DFT results

When Al3AsSb2 in Imm2, no. 44 is calculated with revPBE+D3(BJ), the formation energy is -0.10 eV atom⁻¹.
When Ga5BP6 in P3m1, no. 156 is calculated with PET-OMat-S (machine-learned potential), the formation energy is -0.29 eV atom⁻¹.
When NbCrP in Pnma, no. 62 is calculated with PBE, the formation energy is -0.75 eV atom⁻¹.
When Pr2PdO4 in I4/mmm, no. 139 is calculated with r2SCAN, the formation energy is -2.79 eV atom⁻¹.
We ran PET-MAD-S 1.6 (machine-learned potential) on HfSi4CGe4 in R3m and found that its formation energy is 0.34 eV atom⁻¹.
When W3NbS7Se in P3m1 is calculated with MACE-MPA-0 (machine-learned potential) (remark: doubtful: it includes the strain energy of another functional's geometry), the formation energy is -0.81 eV atom⁻¹.
When Ti4Al2CN in P-3m1, no. 164 is calculated with PBEsol (remark: doubtful: it includes the strain energy of another functional's geometry), the formation energy is -1.02 eV atom⁻¹.
When Au2AsPO8 in C2, no. 5 is calculated with PBEsol+D3(BJ) (remark: doubtful: it includes the strain energy of another functional's geometry), the formation energy is -0.93 eV atom⁻¹.